HSE06@PBE run on Ga3AlAs3Sb [Cm] finished: calculated lowest direct band-gap energy E_dir = 1.071 eV
PBE+D3(BJ) run on Cd2Sb2Te5 [P-3m1] finished: a-axis lattice constant = 4.284 Å, c = 16.60 Å, ρ_calc = 6.964 g/cm^3, avg. NN distance r_NN = 2.994 Å